{"formula": "Zr/Cd2SeTe(110) Schottky junction", "xc": "r²SCAN with HSE06 band edges", "remark": "this method failed a lab check: a barrier's change between two contacts on one III–V crystal; this method failed a lab check: a barrier's change between two nitrides or other such compounds on Si or Ge", "n-type SBH [eV]": -0.284, "p-type SBH [eV]": 1.38}